Relaxed structures from a DFT study of Si2H6 adsorbed on Ni/Si-terminated NiSi(111) precovered with 1.9 Me-amd per nm²

They can include metastable forms and reference structures, such as a clean host or a free molecule. Learned potentials proposed many of the starting structures, and made any amorphous part.

A slab (C12H33N6Ni56Si66), relaxed in rev-vdW-DF2 with the first 68 atoms held:
173
Lattice="12.7812 0 0 -2.3901 12.0786 0 0 0 30" pbc="T T F"
Si 12.391 1.375 6
Si 5.402 4.395 6
Si 11.195 7.415 6
Si 4.207 10.434 6
Ni 7.761 0.351 6.214
Ni 0.773 3.371 6.214
Ni 6.566 6.391 6.214
Ni -0.422 9.41 6.214
Si 2.795 2.331 6.349
Si 8.588 5.351 6.349
Si 1.6 8.37 6.349
Si 7.393 11.39 6.349
Si 8.068 2.721 6.425
Si 1.08 5.741 6.425
Si 6.873 8.76 6.425
Si -0.115 11.78 6.425
Ni 10.09 1.681 6.56
Ni 3.102 4.701 6.56
Ni 8.895 7.721 6.56
Ni 1.907 10.74 6.56
Si 5.46 0.657 6.774
Si 11.253 3.677 6.774
Si 4.265 6.697 6.774
Si 10.058 9.716 6.774
Ni 4.741 2.824 7.511
Ni 10.534 5.844 7.511
Ni 3.546 8.863 7.511
Ni 9.339 11.883 7.511
Ni 1.213 1.257 7.78
Ni 7.007 4.277 7.78
Ni 0.018 7.296 7.78
Ni 5.811 10.316 7.78
Si 7.483 0.404 8.517
Si 0.494 3.424 8.517
Si 6.288 6.443 8.517
Si -0.701 9.463 8.517
Ni 8.646 2.4 8.731
Ni 1.658 5.42 8.731
Ni 7.451 8.439 8.731
Ni 0.463 11.459 8.731
Si 10.668 1.36 8.866
Si 3.16 1.75 8.942
Si 3.68 4.379 8.866
Si 8.953 4.77 8.942
Si 9.473 7.399 8.866
Si 1.965 7.789 8.942
Si 2.485 10.419 8.866
Si 7.758 10.809 8.942
Ni 5.182 0.71 9.077
Ni 10.975 3.73 9.077
Ni 3.987 6.749 9.077
Ni 9.78 9.769 9.077
Si 6.345 2.706 9.291
Si -0.643 5.725 9.291
Si 5.15 8.745 9.291
Si -1.838 11.765 9.291
Ni -0.167 1.853 10.028
Ni 5.627 4.873 10.028
Ni -1.362 7.892 10.028
Ni 4.432 10.912 10.028
Ni 9.087 0.286 10.296
Ni 2.099 3.305 10.296
Ni 7.892 6.325 10.296
Ni 0.903 9.345 10.296
Si 8.368 2.453 11.033
Si 1.38 5.472 11.033
Si 7.173 8.492 11.033
Si 0.185 11.512 11.033
Ni 2.554 7.489 11.248
Ni 3.729 1.442 11.292
Ni 9.539 4.462 11.259
Ni 8.304 10.514 11.294
Si 5.734 0.355 11.423
Si 11.008 0.817 11.436
Si 11.568 3.406 11.408
Si 4.052 3.779 11.438
Si 4.532 6.4 11.404
Si 10.318 9.429 11.408
Si 9.818 6.841 11.492
Si 2.872 9.822 11.477
Ni -2.175 11.781 11.504
Ni 6.073 2.712 11.557
Ni -0.931 5.768 11.612
Ni 4.885 8.758 11.594
Si 7.26 4.724 11.709
Si 0.286 7.729 11.706
Si 1.425 1.703 11.816
Si 6.009 10.806 11.76
Ni 0.726 3.885 12.585
Ni 6.426 6.917 12.577
Ni -0.545 9.922 12.608
Ni 7.615 0.943 12.685
Ni 9.944 2.372 12.849
Ni 2.973 5.302 12.812
Ni 1.702 11.301 12.836
Ni 8.789 8.437 12.922
Ni 11.476 0.419 13.636
Si 3.414 1.333 13.673
Ni 4.573 3.359 13.664
Si 9.15 4.406 13.662
Ni 10.256 6.472 13.733
Si 2.198 7.31 13.651
Ni 3.345 9.373 13.716
Si 7.93 10.445 13.684
Si -1.622 11.579 13.737
Ni 6.837 4.606 13.832
Ni -0.138 7.472 13.829
Ni 5.611 10.759 13.929
Si 3.603 11.758 13.935
Si 11.909 2.814 13.971
Si -0.621 5.277 14.006
Si 4.856 5.679 14.04
Si 5.57 8.528 14.021
Ni 1.094 1.698 14.109
Si 6.607 2.38 14.139
Si 10.809 8.774 14.098
Si 9.261 0.64 14.222
Si 8.023 6.648 14.198
Si 1.029 9.471 14.202
Si 2.362 3.641 14.298
N 4.924 6.477 15.627
H 2.214 4.11 15.724
C 5.943 7.565 15.723
N 7.306 7.007 15.761
N -1.785 9.31 15.892
N 0.531 9.858 15.938
N 8.981 0.954 16.015
N 6.899 2.079 15.991
H 8.997 8.68 16.024
H 10.96 0.318 16.233
H 5.218 3.314 16.16
H 2.572 10.251 16.177
Si 1.004 1.779 16.389
H 3.251 5.522 16.445
H 3.093 7.291 16.39
C -0.682 9.736 16.53
C 7.884 1.441 16.631
C 3.811 6.459 16.561
C 9.759 9.137 16.67
C 5.806 2.644 16.803
H 8.625 5.747 16.799
H 4.729 8.989 16.84
H 6.476 9.307 16.848
C 1.648 10.345 16.766
C 10.065 0.428 16.861
C 5.718 8.511 16.901
H 0.382 0.524 16.975
C 7.676 6.278 16.969
H 9.37 10.107 17.019
H 1.518 11.41 17.026
H 2.349 1.817 17.092
H 5.121 1.86 17.169
H 11.076 3.401 17.181
H 6.904 5.532 17.238
H 0.214 4.843 17.327
H 7.426 11.515 17.276
Si -0.243 3.432 17.539
H 9.915 8.469 17.531
H 4.163 6.515 17.604
H 10.307 1.123 17.676
H 6.195 3.227 17.65
H 1.767 9.752 17.685
H 7.818 6.954 17.832
H 5.804 8.009 17.879
C -0.766 10.09 17.992
C 7.768 1.231 18.121
H -0.243 11.033 18.191
H -1.794 10.206 18.334
H 8.251 0.296 18.423
H 6.721 1.191 18.436
H -0.286 9.303 18.6
H 8.255 2.052 18.673
H -0.189 3.183 19.025

A slab (C12H33N6Ni56Si66), relaxed in rev-vdW-DF2 with the first 68 atoms held:
173
Lattice="12.7812 0 0 -2.3901 12.0786 0 0 0 30" pbc="T T F"
Si 12.391 1.375 6
Si 5.402 4.395 6
Si 11.195 7.415 6
Si 4.207 10.434 6
Ni 7.761 0.351 6.214
Ni 0.773 3.371 6.214
Ni 6.566 6.391 6.214
Ni -0.422 9.41 6.214
Si 2.795 2.331 6.349
Si 8.588 5.351 6.349
Si 1.6 8.37 6.349
Si 7.393 11.39 6.349
Si 8.068 2.721 6.425
Si 1.08 5.741 6.425
Si 6.873 8.76 6.425
Si -0.115 11.78 6.425
Ni 10.09 1.681 6.56
Ni 3.102 4.701 6.56
Ni 8.895 7.721 6.56
Ni 1.907 10.74 6.56
Si 5.46 0.657 6.774
Si 11.253 3.677 6.774
Si 4.265 6.697 6.774
Si 10.058 9.716 6.774
Ni 4.741 2.824 7.511
Ni 10.534 5.844 7.511
Ni 3.546 8.863 7.511
Ni 9.339 11.883 7.511
Ni 1.213 1.257 7.78
Ni 7.007 4.277 7.78
Ni 0.018 7.296 7.78
Ni 5.811 10.316 7.78
Si 7.483 0.404 8.517
Si 0.494 3.424 8.517
Si 6.288 6.443 8.517
Si -0.701 9.463 8.517
Ni 8.646 2.4 8.731
Ni 1.658 5.42 8.731
Ni 7.451 8.439 8.731
Ni 0.463 11.459 8.731
Si 10.668 1.36 8.866
Si 3.16 1.75 8.942
Si 3.68 4.379 8.866
Si 8.953 4.77 8.942
Si 9.473 7.399 8.866
Si 1.965 7.789 8.942
Si 2.485 10.419 8.866
Si 7.758 10.809 8.942
Ni 5.182 0.71 9.077
Ni 10.975 3.73 9.077
Ni 3.987 6.749 9.077
Ni 9.78 9.769 9.077
Si 6.345 2.706 9.291
Si -0.643 5.725 9.291
Si 5.15 8.745 9.291
Si -1.838 11.765 9.291
Ni -0.167 1.853 10.028
Ni 5.627 4.873 10.028
Ni -1.362 7.892 10.028
Ni 4.432 10.912 10.028
Ni 9.087 0.286 10.296
Ni 2.099 3.305 10.296
Ni 7.892 6.325 10.296
Ni 0.903 9.345 10.296
Si 8.368 2.453 11.033
Si 1.38 5.472 11.033
Si 7.173 8.492 11.033
Si 0.185 11.512 11.033
Ni 3.733 1.434 11.231
Ni 9.505 4.442 11.222
Ni 2.544 7.484 11.243
Ni 8.35 10.515 11.236
Si 5.746 0.379 11.4
Si 11.489 3.36 11.422
Si 4.557 6.408 11.392
Si 10.337 9.436 11.383
Si 11.038 0.767 11.487
Ni 6.022 2.738 11.534
Si 9.844 6.79 11.452
Si 2.836 9.861 11.486
Si 4.026 3.784 11.557
Ni -0.918 5.72 11.575
Ni 4.861 8.783 11.614
Ni -2.11 11.787 11.593
Si 1.467 1.712 11.714
Si 0.272 7.748 11.711
Si 6.081 10.744 11.693
Si 7.217 4.744 11.835
Ni 7.654 0.876 12.629
Ni 0.619 3.898 12.575
Ni 6.508 6.916 12.585
Ni -0.564 9.958 12.593
Ni 8.774 8.356 12.803
Ni 9.925 2.253 12.898
Ni 2.926 5.357 12.864
Ni 1.815 11.464 12.901
Si 3.363 1.405 13.607
Si 9.239 4.353 13.578
Si 2.173 7.443 13.636
Si 8.008 10.371 13.634
Ni 11.529 0.346 13.749
Si 6.675 2.586 13.725
Ni 10.435 6.4 13.682
Ni 3.269 9.511 13.74
Ni -0.115 7.717 13.847
Ni 5.658 10.525 13.815
Ni 1.047 1.657 13.85
Si 4.836 5.967 13.917
Ni 4.489 3.529 14.018
Si -0.189 5.517 14.007
Si 5.186 8.362 14.022
Si 10.666 8.719 14.018
Si 11.818 2.671 14.094
Si -1.475 11.531 14.051
Si 3.804 11.801 14.075
Si 9.222 0.42 14.231
Si 2.171 3.667 14.234
Ni 6.878 4.809 14.167
Si 8.265 6.652 14.179
Si 1.049 9.736 14.221
H 4.259 3.453 15.622
N 11.824 3.559 15.642
N 10.727 9.444 15.631
C 0.113 4.6 15.739
H 7.155 5.057 15.701
C -1.076 10.568 15.748
N 1.445 3.985 15.796
N 0.309 10.063 15.78
N 6.335 0.293 15.863
H 1.883 11.993 15.929
N 8.706 0.548 16.011
Si 5.59 4.351 16.023
H 9.864 3.005 16.123
H 10.759 0.358 16.332
H 10.164 4.737 16.306
C 10.62 3.737 16.441
H 8.799 10 16.376
H 9.21 8.273 16.456
C 5.06 0.288 16.597
C 7.46 0.531 16.555
C 9.63 9.288 16.565
H 3.241 6.477 16.724
H -0.998 6.164 16.782
H 1.703 8.904 16.837
H 1.785 0.22 16.925
C 9.847 0.445 16.942
H 4.785 1.306 16.92
H 2.661 2.662 16.884
C -0.079 5.573 16.9
H 0.772 6.269 16.9
C -1.344 11.484 16.938
H -2.341 11.942 16.863
C 1.783 3.306 17.039
H 6.174 3.337 16.978
C 0.736 9.403 17.009
Si 4.583 6.089 17.261
H 5.458 7.304 17.306
H 0.005 8.638 17.329
H 0.948 2.663 17.374
H 10.824 3.59 17.517
H 2.711 11.701 17.472
H 9.959 1.333 17.579
H 9.964 9.403 17.608
H 7.373 11.627 17.575
H 2.024 4.02 17.847
H 0.869 10.122 17.838
H -0.11 5.063 17.877
H -1.271 10.963 17.907
C 7.345 0.756 18.041
H 6.416 1.277 18.29
H 8.177 1.353 18.425
H 4.956 11.869 18.578
H 4.378 5.63 18.68

A slab (C12H33N6Ni56Si66), relaxed in rev-vdW-DF2 with the first 68 atoms held:
173
Lattice="12.7812 0 0 -2.3901 12.0786 0 0 0 30" pbc="T T F"
Si 12.391 1.375 6
Si 5.402 4.395 6
Si 11.195 7.415 6
Si 4.207 10.434 6
Ni 7.761 0.351 6.214
Ni 0.773 3.371 6.214
Ni 6.566 6.391 6.214
Ni -0.422 9.41 6.214
Si 2.795 2.331 6.349
Si 8.588 5.351 6.349
Si 1.6 8.37 6.349
Si 7.393 11.39 6.349
Si 8.068 2.721 6.425
Si 1.08 5.741 6.425
Si 6.873 8.76 6.425
Si -0.115 11.78 6.425
Ni 10.09 1.681 6.56
Ni 3.102 4.701 6.56
Ni 8.895 7.721 6.56
Ni 1.907 10.74 6.56
Si 5.46 0.657 6.774
Si 11.253 3.677 6.774
Si 4.265 6.697 6.774
Si 10.058 9.716 6.774
Ni 4.741 2.824 7.511
Ni 10.534 5.844 7.511
Ni 3.546 8.863 7.511
Ni 9.339 11.883 7.511
Ni 1.213 1.257 7.78
Ni 7.007 4.277 7.78
Ni 0.018 7.296 7.78
Ni 5.811 10.316 7.78
Si 7.483 0.404 8.517
Si 0.494 3.424 8.517
Si 6.288 6.443 8.517
Si -0.701 9.463 8.517
Ni 8.646 2.4 8.731
Ni 1.658 5.42 8.731
Ni 7.451 8.439 8.731
Ni 0.463 11.459 8.731
Si 10.668 1.36 8.866
Si 3.16 1.75 8.942
Si 3.68 4.379 8.866
Si 8.953 4.77 8.942
Si 9.473 7.399 8.866
Si 1.965 7.789 8.942
Si 2.485 10.419 8.866
Si 7.758 10.809 8.942
Ni 5.182 0.71 9.077
Ni 10.975 3.73 9.077
Ni 3.987 6.749 9.077
Ni 9.78 9.769 9.077
Si 6.345 2.706 9.291
Si -0.643 5.725 9.291
Si 5.15 8.745 9.291
Si -1.838 11.765 9.291
Ni -0.167 1.853 10.028
Ni 5.627 4.873 10.028
Ni -1.362 7.892 10.028
Ni 4.432 10.912 10.028
Ni 9.087 0.286 10.296
Ni 2.099 3.305 10.296
Ni 7.892 6.325 10.296
Ni 0.903 9.345 10.296
Si 8.368 2.453 11.033
Si 1.38 5.472 11.033
Si 7.173 8.492 11.033
Si 0.185 11.512 11.033
Ni 3.75 1.444 11.257
Ni 9.505 4.46 11.262
Ni 2.527 7.491 11.277
Ni 8.344 10.483 11.252
Si 5.768 0.367 11.418
Si 11.491 3.371 11.412
Si 4.033 3.819 11.435
Si 4.563 6.432 11.392
Si 9.864 6.79 11.445
Si 10.368 9.428 11.406
Si 11.026 0.752 11.481
Ni 6.035 2.731 11.542
Si 2.847 9.854 11.451
Ni -0.904 5.724 11.583
Ni 4.872 8.786 11.592
Ni -2.11 11.782 11.555
Si 1.474 1.695 11.707
Si 0.225 7.78 11.755
Si 6.044 10.787 11.798
Si 7.223 4.729 11.873
Ni 7.703 0.893 12.559
Ni 0.632 3.872 12.57
Ni 6.496 6.928 12.614
Ni -0.526 10.009 12.664
Ni 2.905 5.363 12.817
Ni 8.742 8.31 12.789
Ni 1.776 11.431 12.837
Ni 9.938 2.269 12.89
Si 8.025 10.341 13.634
Ni 11.562 0.331 13.713
Si 3.392 1.381 13.665
Ni 4.466 3.462 13.655
Si 9.232 4.357 13.652
Ni 10.438 6.396 13.672
Si 2.156 7.431 13.657
Ni 3.305 9.503 13.666
Ni 1.069 1.527 13.834
Si 6.477 2.413 13.854
Si 4.854 5.843 13.886
Ni -0.139 7.75 13.934
Si 10.646 8.786 13.916
Si 11.887 2.649 14.015
Si -0.175 5.511 14.008
Si 5.254 8.399 13.966
Ni 5.654 10.661 14.003
Si 3.722 11.898 14.009
Si 9.337 0.455 14.245
Si 2.232 3.599 14.192
Ni 6.87 4.724 14.156
Si 8.218 6.606 14.234
Si 1.102 9.716 14.225
Si -1.608 11.364 14.172
N 11.948 3.429 15.604
C 0.164 4.536 15.715
N 1.538 4.005 15.753
N 7.935 6.959 15.993
N 0.888 10.076 16.019
N -1.23 11.128 16.027
N 6.57 5.103 16.109
H 9.509 8.329 16.117
H 12.191 0.183 16.203
H 2.915 9.578 16.173
H 10.297 2.392 16.347
H 5.42 3.369 16.302
H 10.101 4.157 16.42
H 7.707 1.891 16.459
C 10.839 3.333 16.536
C 7.045 6.189 16.678
C 8.587 8.079 16.663
H 7.948 8.98 16.675
C -0.202 10.552 16.657
H 2.863 2.758 16.799
H -1.094 5.931 16.812
C 2.043 9.663 16.837
C 5.61 4.296 16.858
C -0.099 5.467 16.895
H 0.651 6.273 16.872
C 10.462 11.672 16.855
C 1.93 3.315 16.976
H 4.636 4.81 16.966
H 5.47 10.034 17.052
H 1.155 2.589 17.291
H 1.884 8.679 17.311
H 9.853 10.871 17.307
H 5.738 0.852 17.465
H 0.455 0.256 17.646
Si 7.209 1.089 17.617
H 11.186 3.321 17.582
H 2.273 10.416 17.605
H 8.876 7.819 17.694
H 7.426 11.321 17.713
H 2.107 4.019 17.809
H 5.988 4.035 17.86
H -0.031 4.953 17.869
Si 5.956 11.141 17.927
C 6.626 6.627 18.059
H 6.612 7.721 18.134
C -0.259 10.414 18.159
H 5.625 6.255 18.299
H 0.342 9.568 18.504
H -1.289 10.262 18.497
H 0.122 11.323 18.654
H 7.32 6.243 18.825
H 7.403 1.904 18.865
H 5.769 10.718 19.358

A slab (C12H33N6Ni56Si66), relaxed in rev-vdW-DF2 with the first 68 atoms held:
173
Lattice="12.7812 0 0 -2.3901 12.0786 0 0 0 30" pbc="T T F"
Si 12.391 1.375 6
Si 5.402 4.395 6
Si 11.195 7.415 6
Si 4.207 10.434 6
Ni 7.761 0.351 6.214
Ni 0.773 3.371 6.214
Ni 6.566 6.391 6.214
Ni -0.422 9.41 6.214
Si 2.795 2.331 6.349
Si 8.588 5.351 6.349
Si 1.6 8.37 6.349
Si 7.393 11.39 6.349
Si 8.068 2.721 6.425
Si 1.08 5.741 6.425
Si 6.873 8.76 6.425
Si -0.115 11.78 6.425
Ni 10.09 1.681 6.56
Ni 3.102 4.701 6.56
Ni 8.895 7.721 6.56
Ni 1.907 10.74 6.56
Si 5.46 0.657 6.774
Si 11.253 3.677 6.774
Si 4.265 6.697 6.774
Si 10.058 9.716 6.774
Ni 4.741 2.824 7.511
Ni 10.534 5.844 7.511
Ni 3.546 8.863 7.511
Ni 9.339 11.883 7.511
Ni 1.213 1.257 7.78
Ni 7.007 4.277 7.78
Ni 0.018 7.296 7.78
Ni 5.811 10.316 7.78
Si 7.483 0.404 8.517
Si 0.494 3.424 8.517
Si 6.288 6.443 8.517
Si -0.701 9.463 8.517
Ni 8.646 2.4 8.731
Ni 1.658 5.42 8.731
Ni 7.451 8.439 8.731
Ni 0.463 11.459 8.731
Si 10.668 1.36 8.866
Si 3.16 1.75 8.942
Si 3.68 4.379 8.866
Si 8.953 4.77 8.942
Si 9.473 7.399 8.866
Si 1.965 7.789 8.942
Si 2.485 10.419 8.866
Si 7.758 10.809 8.942
Ni 5.182 0.71 9.077
Ni 10.975 3.73 9.077
Ni 3.987 6.749 9.077
Ni 9.78 9.769 9.077
Si 6.345 2.706 9.291
Si -0.643 5.725 9.291
Si 5.15 8.745 9.291
Si -1.838 11.765 9.291
Ni -0.167 1.853 10.028
Ni 5.627 4.873 10.028
Ni -1.362 7.892 10.028
Ni 4.432 10.912 10.028
Ni 9.087 0.286 10.296
Ni 2.099 3.305 10.296
Ni 7.892 6.325 10.296
Ni 0.903 9.345 10.296
Si 8.368 2.453 11.033
Si 1.38 5.472 11.033
Si 7.173 8.492 11.033
Si 0.185 11.512 11.033
Ni 3.728 1.437 11.285
Ni 9.517 4.466 11.277
Ni 2.568 7.491 11.273
Ni 8.31 10.507 11.293
Si 5.736 0.356 11.419
Si 11.009 0.815 11.439
Si 11.561 3.411 11.409
Si 4.075 3.766 11.427
Si 4.577 6.409 11.411
Si 10.327 9.431 11.414
Si 9.816 6.85 11.484
Si 2.875 9.826 11.473
Ni -2.175 11.782 11.505
Ni 6.084 2.706 11.564
Ni -0.926 5.771 11.614
Ni 4.885 8.76 11.578
Si 7.213 4.756 11.742
Si 0.288 7.729 11.707
Si 1.428 1.701 11.826
Si 6.014 10.796 11.752
Ni 0.726 3.881 12.588
Ni -0.532 9.92 12.614
Ni 7.628 0.939 12.687
Ni 2.947 5.272 12.741
Ni 6.437 6.995 12.698
Ni 1.705 11.296 12.839
Ni 9.939 2.368 12.853
Ni 8.814 8.444 12.961
Ni 11.493 0.43 13.643
Si 3.427 1.333 13.667
Ni 4.598 3.348 13.652
Si 9.13 4.4 13.656
Ni 10.293 6.468 13.709
Si 2.262 7.302 13.672
Ni 3.345 9.371 13.728
Si 7.944 10.457 13.681
Si -1.589 11.606 13.734
Ni 6.809 4.675 13.898
Si 4.799 5.705 13.928
Ni -0.086 7.463 13.853
Ni 5.619 10.719 13.92
Si 3.623 11.754 13.905
Si 11.911 2.812 13.972
Si -0.604 5.265 14
Ni 1.116 1.726 14.133
Si 6.671 2.423 14.119
Si 5.482 8.47 14.142
Si 10.843 8.759 14.095
Si 9.269 0.616 14.217
Si 8.082 6.639 14.214
Si 1.034 9.485 14.224
Si 2.388 3.666 14.311
H 2.315 4.226 15.718
H 8.912 9.104 15.949
N -1.794 9.322 15.89
N 0.504 9.934 15.945
N 8.981 0.918 16.013
N 6.912 2.062 15.979
N 7.702 6.706 16.024
N 5.778 8.081 16.002
H 5.224 3.289 16.145
H 2.351 10.907 16.061
H 10.954 0.272 16.245
H 9.583 5.835 16.313
H 4.394 9.612 16.274
Si 1.007 1.839 16.405
C -0.688 9.714 16.546
C 7.879 1.4 16.622
C 6.613 7.234 16.616
C 9.737 9.256 16.656
C 1.543 10.605 16.742
C 5.803 2.605 16.782
C 8.623 5.899 16.845
C 4.765 8.743 16.836
C 10.046 0.358 16.86
H 0.397 0.584 17.01
H 8.253 4.868 16.985
H 3.902 8.084 17.038
H 5.113 1.814 17.119
H 2.332 1.916 17.146
H 11.013 3.341 17.205
H 9.558 10.196 17.199
H 7.399 11.425 17.224
H 1.148 11.512 17.224
H 0.066 4.89 17.277
H 9.739 8.417 17.371
Si -0.302 3.46 17.534
H 1.979 9.938 17.506
H 10.272 1.017 17.708
H 6.173 3.17 17.652
H 8.8 6.364 17.825
H 5.194 9.098 17.786
C 6.304 6.812 18.034
C -0.785 9.947 18.032
C 7.731 1.149 18.104
H 6.661 5.794 18.221
H 5.225 6.831 18.215
H -1.121 10.978 18.239
H 8.206 0.203 18.388
H 6.678 1.104 18.395
H -1.502 9.26 18.493
H 0.182 9.802 18.521
H 8.21 1.95 18.692
H 6.783 7.475 18.774
H -0.221 3.264 19.028

A slab (C12H33N6Ni56Si66), relaxed in rev-vdW-DF2 with the first 68 atoms held:
173
Lattice="12.7812 0 0 -2.3901 12.0786 0 0 0 30" pbc="T T F"
Si 12.391 1.375 6
Si 5.402 4.395 6
Si 11.195 7.415 6
Si 4.207 10.434 6
Ni 7.761 0.351 6.214
Ni 0.773 3.371 6.214
Ni 6.566 6.391 6.214
Ni -0.422 9.41 6.214
Si 2.795 2.331 6.349
Si 8.588 5.351 6.349
Si 1.6 8.37 6.349
Si 7.393 11.39 6.349
Si 8.068 2.721 6.425
Si 1.08 5.741 6.425
Si 6.873 8.76 6.425
Si -0.115 11.78 6.425
Ni 10.09 1.681 6.56
Ni 3.102 4.701 6.56
Ni 8.895 7.721 6.56
Ni 1.907 10.74 6.56
Si 5.46 0.657 6.774
Si 11.253 3.677 6.774
Si 4.265 6.697 6.774
Si 10.058 9.716 6.774
Ni 4.741 2.824 7.511
Ni 10.534 5.844 7.511
Ni 3.546 8.863 7.511
Ni 9.339 11.883 7.511
Ni 1.213 1.257 7.78
Ni 7.007 4.277 7.78
Ni 0.018 7.296 7.78
Ni 5.811 10.316 7.78
Si 7.483 0.404 8.517
Si 0.494 3.424 8.517
Si 6.288 6.443 8.517
Si -0.701 9.463 8.517
Ni 8.646 2.4 8.731
Ni 1.658 5.42 8.731
Ni 7.451 8.439 8.731
Ni 0.463 11.459 8.731
Si 10.668 1.36 8.866
Si 3.16 1.75 8.942
Si 3.68 4.379 8.866
Si 8.953 4.77 8.942
Si 9.473 7.399 8.866
Si 1.965 7.789 8.942
Si 2.485 10.419 8.866
Si 7.758 10.809 8.942
Ni 5.182 0.71 9.077
Ni 10.975 3.73 9.077
Ni 3.987 6.749 9.077
Ni 9.78 9.769 9.077
Si 6.345 2.706 9.291
Si -0.643 5.725 9.291
Si 5.15 8.745 9.291
Si -1.838 11.765 9.291
Ni -0.167 1.853 10.028
Ni 5.627 4.873 10.028
Ni -1.362 7.892 10.028
Ni 4.432 10.912 10.028
Ni 9.087 0.286 10.296
Ni 2.099 3.305 10.296
Ni 7.892 6.325 10.296
Ni 0.903 9.345 10.296
Si 8.368 2.453 11.033
Si 1.38 5.472 11.033
Si 7.173 8.492 11.033
Si 0.185 11.512 11.033
Ni 2.548 7.48 11.248
Ni 8.33 10.479 11.23
Ni 3.742 1.44 11.251
Ni 9.533 4.468 11.259
Si 5.754 0.355 11.418
Si 11.502 3.368 11.407
Si 4.031 3.811 11.444
Si 4.54 6.415 11.407
Si 10.319 9.407 11.415
Si 11.035 0.743 11.477
Si 9.846 6.795 11.465
Si 2.864 9.817 11.504
Ni 6.042 2.728 11.568
Ni -0.917 5.728 11.581
Ni 4.887 8.766 11.611
Ni -2.104 11.76 11.571
Si 1.466 1.704 11.712
Si 7.266 4.713 11.738
Si 0.281 7.743 11.724
Si 6.04 10.794 11.766
Ni 7.685 0.891 12.552
Ni 0.62 3.89 12.576
Ni 6.453 6.887 12.576
Ni -0.545 9.92 12.571
Ni 2.946 5.361 12.832
Ni 8.732 8.312 12.84
Ni 1.754 11.395 12.827
Ni 9.943 2.276 12.86
Si 3.355 1.354 13.644
Si 2.198 7.417 13.65
Si 7.987 10.353 13.625
Ni 11.605 0.316 13.696
Ni 4.436 3.423 13.684
Si 9.173 4.324 13.67
Ni 10.344 6.367 13.702
Ni 1.063 1.638 13.846
Ni 3.388 9.466 13.753
Si 6.35 2.273 13.935
Ni 6.832 4.494 13.866
Ni -0.121 7.69 13.857
Ni 5.658 10.776 13.946
Si 11.849 2.647 14.026
Si -0.244 5.489 14.026
Si 4.898 5.697 14.01
Si 5.677 8.558 14.012
Si 10.648 8.685 14.042
Si -1.38 11.515 14.007
Si 3.686 11.863 14.021
Si 9.38 0.493 14.2
Si 2.229 3.656 14.207
Si 8.075 6.552 14.207
Si 1.113 9.674 14.207
N 11.92 3.402 15.619
N 4.964 6.508 15.571
N 10.716 9.516 15.602
C 0.121 4.517 15.727
N 7.361 6.988 15.749
C 6.004 7.566 15.703
N 0.335 9.991 15.746
C -1.016 10.574 15.709
N 1.502 3.999 15.765
H 3.226 5.578 16.26
H 8.931 8.668 16.274
H 7.972 1.775 16.365
H 10.381 2.255 16.436
H 4.334 0.507 16.484
H 10.053 4.003 16.477
C 9.593 9.509 16.527
H 8.985 10.435 16.461
C 10.853 3.239 16.587
C 3.907 6.388 16.559
H 3.298 7.31 16.633
H 2.893 2.849 16.835
H -1.152 5.905 16.813
H 4.794 9.017 16.78
H -2.199 12.056 16.778
H 1.953 0.199 16.875
C -0.153 5.451 16.903
H 8.71 5.823 16.854
H 0.589 6.264 16.884
C 5.76 8.502 16.885
H 1.697 8.849 16.855
H 6.542 9.274 16.894
C -1.24 11.527 16.881
C 1.927 3.349 17.002
C 7.752 6.345 17
C 0.749 9.387 17.005
H 1.195 2.586 17.326
H 6.385 3.389 17.298
H 7.005 5.598 17.326
H -0.007 8.665 17.368
Si 7 2.038 17.475
Si 5.326 0.402 17.598
H 11.231 3.275 17.62
H 4.307 6.156 17.561
H 9.929 9.387 17.57
H 3.531 11.11 17.606
H 2.063 4.076 17.822
H 7.893 7.079 17.812
H 0.915 10.142 17.793
H -0.085 4.944 17.879
H 5.771 7.978 17.855
H -1.229 11.014 17.857
H 7.769 2.044 18.763
H 4.581 0.585 18.888
